DFT results

[PBE0-D3(BJ)//ωB97X-D3(BJ)] the gas-phase dissociative electron attachment e⁻ + SnMeEt → SnMe + C2H5⁻ (remark: not checked against measurements): reaction threshold energy from thermochemistry at 0 K = 2.47 eV